Compound  Symmetry  Method  E_f [eV/atom]
Cs2AgClF8  Immm  DFT-r2SCAN  -1.74
Cs2Pb2O3  I213  r²SCAN+rVV10  -1.43
La4Ru2Cu intermetallic  Cm  DFT-r2SCAN  -0.21
Pr7BBr12  R-3  r²SCAN+rVV10  -1.84
Cu3In intermetallic  P63/mmc  DFT-r2SCAN  -0.01
Tm8CoIn3 intermetallic  P63mc  DFT-r2SCAN  -0.44
CdHClF2  P21/m  r²SCAN+rVV10  -1.82
Fr3PuO4(OH)2·3H2O  C2/c  r²SCAN+U  -1.59
ScRh4 intermetallic  I4/m  DFT-r2SCAN  -0.44
CuAl2Te3I  Cm  r²SCAN+rVV10  -0.48
SrSn4  Cmcm  DFT-r2SCAN  -0.29
TlNpSe2Cl  P21/m  r²SCAN+rVV10  -1.42